DFT results

- interstitial hydrogen in amorphous InGaZnO4, -1 charge state, OH with O bonded to Ga×2 (1.92/2.06 Å), d(H···O) = 2.07 Å to the next O: r2SCAN meta-GGA (remark: a learned potential made the glass; this method's wavenumbers just missed their lab check) O-H stretching mode frequency (harmonic) 3469 cm⁻¹, length of the O–H bond 0.979 Å, Bader net charge on hydrogen 0.60 e